InGaZnO4 in the amorphous state, Zn atom (bonded to 4 O at 1.91 to 2.13 Å), defect-free, melt-quenched sample 4; r2SCAN with semicore states (remark: such values missed their lab check; a learned potential made the glass); nuclear quadrupole coupling constant C_Q of ⁶⁷Zn -24.2 MHz